Computed values

Compound & Symmetry & System & Method & Remark & Surface energy γ [J m-2] \\
\hline
famatinite InGa3As4 & - & (2 1 1) surface & r²SCAN+rVV10 & - & 0.92 \\
YTa2O5N & Pc & (0 1 1) surface & r²SCAN & - & 1.50 \\
3R-molybdenum ditelluride & R3m & (0001) surface & r²SCAN+rVV10 & - & 0.19 \\
BaAs2O6 & P6_3/mcm & (10-11) surface & r²SCAN & - & 0.68 \\
sodium yttrium oxide & R-3m & (0001) surface & r²SCAN & - & 0.90 \\
Ag2ZnGa & Pmm2 & (0 1 0) surface & r²SCAN+rVV10 & - & 1.03 \\
Lu3HfPt4Sn4 & I-42m & (1 0 0) surface & r²SCAN & - & 1.44 \\
TlHg3Cd3SnSb3Se12 & R3 & (10-11) surface & r²SCAN+rVV10 & may be polar & 0.52 \\